tetragonal ordered CaTe<sub>0.8</sub>Se<sub>0.2</sub> (space group I4/m, #87) by diffusion Monte Carlo on cohesion (with LDA's fixed nodes) → E<sub>coh</sub> (DMC) 4.13 eV/atom
orthorhombic HfCrAs (space group Pnma, #62) by DFT (PBEsol) → magnetization M 0.00 μB per atom